First-principles data

With PBE+D3(BJ), we obtain for Al4PAs2Sb (space group P-42m, No. 111) a calculated widest band gap in the vicinity of the Fermi level of 0.638 eV and a calculated E_LUMO − E_HOMO of 0.638 eV.

Calculations on CrMo3C2N2 (space group P-3m1, No. 164) with MACE-MPA-0 (machine-learned potential) yield an elastic constant C44 of 134.4 GPa, a Poisson's ratio (Hill) of 0.317, an aggregate compressional wave velocity VP of 8.452 km s⁻¹, a transverse elastic wave velocity in the polycrystal of 4.378 km s⁻¹ and a Debye temperature from elastic wave velocities of 685.0 K.

With PBEsol, we obtain for the (100) surface of NiZnAl4 (space group I422) (6.0 Å film) an electron work function of 4.39 eV.

Calculations on SrCaGe (space group Pnma, No. 62) with PBEsol+D3(BJ) yield a calculated energy gap of 0.47 eV.